Calculated properties

NiAl(110) on top of CaO(100); r2SCAN+rVV10 (remark: this method failed a lab check: work of separation); work of separation W_sep 0.848 J/m^2